Calculated properties

r2SCAN gives BaSrO<sub>2</sub> (R-3m) ((0001)-plane biaxial strain: -4.5%) a calculated E<sub>g</sub> of 2.84 eV. PBEsol predicts that Co<sub>3</sub>Ni<sub>2</sub>Si<sub>10</sub> (C2/m) (uniaxially strained by -1% along [001]) has a distance from silicon to the furthest atom in its first coordination sphere of 2.681 Å and an average transverse strain of 0.239 %. PBE+U gives GdTlO<sub>2</sub> (Pnma) a cell parameter a of 12.09 Å, a lattice parameter b of 3.534 Å and a c-axis length of 6.860 Å. PBE+D3(BJ) predicts that Mo<sub>4</sub>S<sub>5</sub>Te<sub>3</sub> (Pm) (uniaxially strained by +3% along [010]) has a cell parameter a of 5.616 Å, a lattice parameter b of 3.371 Å, a c-axis length of 12.76 Å, a crystal density of 6.373 g/cm³, a nearest-neighbor distance averaged over all atoms of 2.475 Å and a minimum first-shell distance around Te of 2.682 Å. LDA predicts that Li<sub>13</sub>Ge<sub>5</sub> (P-3m1) has a mean density of states in a window of roughly ±0.4 eV centred on E<sub>F</sub> of 0.164 states/eV per atom. PET-OMAD-S (machine-learned potential) gives AuIn<sub>2</sub> (P-3m1) a lowest q = 0 optical phonon frequency ν<sub>opt</sub> (minus sign if imaginary) of 68.84 cm-1. PET-MAD-S 1.6 (machine-learned potential) gives La<sub>2</sub>ScAlO<sub>6</sub> (P4/mmm) (at 7.5 gigapascals) (remark: without LO-TO splitting) a highest optical phonon frequency at Γ of 783 cm-1. PBEsol gives ZrTa (P-3m1) (remark: without LO-TO splitting) a highest optical phonon frequency at Γ of 188 cm-1.